1. reaction MoCp(CO)2(NO)* → Mo(cyclo[CCHCHCHCH])(CO)2(NO)* + H* on Mo(110) precovered with 4.6 NH per nm², periodic surface cell of 1.75 square nanometres: harmonic transition-state theory on RPBE//rev-vdW-DF2 (remark: an adsorbed state may be short-lived; the barrier may be far too high, as the path may not begin at the reactant's lowest pose; may be too fast, as any rise to the separated fragments isn't counted) log10 of the forward rate constant in s⁻¹ (200 °C) 2.4, log10 of the forward rate constant in s⁻¹ (300 °C) 4.3, log10 of the forward rate constant in s⁻¹ (400 °C) 5.7
2. the reaction SiBr2CH3* → CH3* + SiBr2* on Si-terminated hexagonal MoSi2(10-11): harmonic transition-state theory on r2SCAN+rVV10//rev-vdW-DF2 (remark: the same calculation in rev-vdW-DF2 missed its lab check on barriers; only an estimate, as no saddle converged) log10 of the forward rate constant in s⁻¹ (200 °C) 5.8, log10 of the forward rate constant in s⁻¹ (300 °C) 6.9, log10 of the forward rate constant in s⁻¹ (400 °C) 7.7, log10 of the backward rate constant in s⁻¹ (300 °C, per site at unit coverages) 2.4
3. the reaction NbH3Cp2* → NbH2Cp2* + H* on Si-terminated NbSi2(10-12) precovered with 4.9 I per nm², 2.05 nm² cell: harmonic transition-state theory on RPBE//rev-vdW-DF2 (remark: the surface itself rearranges; may be too fast, as any rise to the separated fragments isn't counted; the reactant is unbound in this method, so this means little) log10 of the forward rate constant in s⁻¹ (200 °C) 3.7, log10 of the forward rate constant in s⁻¹ (300 °C) 5.3, log10 of the forward rate constant in s⁻¹ (400 °C) 6.5
4. reaction Cu(acac)2* → Cu(CH3C(O)CHC(CH2)O)(acac)* + H* on Al-terminated θ-CuAl2(001) precovered with 16.4 H per nm², 1.83 nm² cell, acac: acetylacetonate: harmonic transition-state theory on RPBE//rev-vdW-DF2 (remark: the surface itself rearranges; the layer rearranges into a higher form than its reference, and a lower one may exist; the barrier may be too high, as the path starts above the reactants' lowest state; may include a further rebuilding of the surface; may be too fast, as any rise to the separated fragments isn't counted) log10 of the forward rate constant in s⁻¹ (200 °C) -7.5, log10 of the forward rate constant in s⁻¹ (300 °C) -4.1, log10 of the forward rate constant in s⁻¹ (400 °C) -1.7